Computed values

| Crystal | Symmetry | System | Theory | Remark | Substitution energy E_sub [eV] |
|---|---|---|---|---|---|
| CdHg5S2Te4 | P3m1 | P_Te defect (site 3 of 4), substituted fraction x = 1/12 | DFT (PBEsol) | - | 0.76 |
| Sc4Ge3 | I-43d | In substituting for Ge, 1 in 12 | TM | doubtful: it includes the strain energy of another functional's geometry | 1.64 |
| YB6 | Pm-3m | Cl_B defect, substituted fraction x = 1/24 | r2SCAN meta-GGA | doubtful | 4.39 |
| Mn4Al13Si4 | I-4m2 | Cu_Mn defect, substituted fraction x = 1/8 | r2SCAN meta-GGA | doubtful | 1.37 |
| Nb3Rh | Pm-3n | As substituting for Rh, 1 in 8 | r2SCAN+SOC | - | -0.31 |
| Ga7As2Sb5 | I-4m2 | Te substituting for Sb (site 3 of 3), 1 in 10 | optB88-vdW | doubtful: it includes the strain energy of another functional's geometry | 0.10 |
| Sn2PtS2Se4 | P3m1 | P_S defect (next to 3 Pt), substituted fraction x = 1/8 | SevenNet-0 (machine-learned potential) | doubtful: it includes the strain energy of another functional's geometry | 0.07 |
| Zn2In2S5 | R3m | Br substituting for S (next to 1 Zn), 1 in 20 | BEEF-vdW | doubtful: it includes the strain energy of another functional's geometry | 0.35 |
| wurtzite ZnSe | P63mc | C substituting for Zn, 1 in 18 | r2SCAN meta-GGA | - | 6.57 |
| GaAl6P6Sb | Cm | Hg_Al defect (site 4 of 6), substituted fraction x = 1/18 | PBEsol+D3 | doubtful: it includes the strain energy of another functional's geometry | 0.68 |
| A15 Mo3Ir | - | Li_Ir defect, substituted fraction x = 1/8 | vdW-DF | doubtful: it includes the strain energy of another functional's geometry | 1.20 |
| RuFeTe4 | P2/m | Bi_Te defect (3-fold site), substituted fraction x = 1/16 | WC | doubtful: it includes the strain energy of another functional's geometry | 0.74 |
| Ga4AlN5 | Imm2 | C_N defect (next to 4 Ga), substituted fraction x = 1/25 | DFT (PBEsol) | - | 3.74 |
| MoMnGaC | P63mc | Si_C defect, substituted fraction x = 1/8 | r2SCAN+rVV10 | doubtful: it includes the strain energy of another functional's geometry | 2.03 |
| Y4AsP2 | P21/m | Ta_Y defect (next to 4 P), substituted fraction x = 1/16 | DFT (PBEsol) | - | 2.98 |
| CaMg2Au2 | I4/mmm | Li_Mg defect, substituted fraction x = 1/10 | r2SCAN meta-GGA | - | 0.04 |
| Ti2ZrMoC4 | R3m | Lu_Zr defect, substituted fraction x = 1/4 | OFR2 | - | 0.73 |
| ScNi2Cu4 | I4/mmm | Lu substituting for Sc, 1 in 4 | mBEEF | doubtful: it includes the strain energy of another functional's geometry | -0.05 |
| Co4Si5 | P21/m | Ru substituting for Co (site 1 of 4), 1 in 16 | HSE06 hybrid DFT | - | -0.25 |
| CsCl-type CoSi | - | Re_Co defect, substituted fraction x = 1/16 | HSE06 hybrid DFT | - | 0.47 |
| Co4PtNiAl2 | C2/m | Sn_Al defect, substituted fraction x = 1/8 | HSE06 hybrid DFT | doubtful: it includes the strain energy of another functional's geometry | 1.19 |
| ScIrO4 | P21/c | Co_Ir defect, substituted fraction x = 1/8 | r2SCAN meta-GGA | doubtful: the cells may be in different spin or electronic states, so their differences needn't come from the stated change | -0.73 |
| Fe2AlSi | P4/mmm | Cu substituting for Fe, 1 in 16 | DFT (PBEsol) | - | 0.77 |
| cubic SnO2 | Pa-3 | Ni_Sn defect, substituted fraction x = 1/16 | HSE06 hybrid DFT | doubtful: it includes the strain energy of another functional's geometry | 4.28 |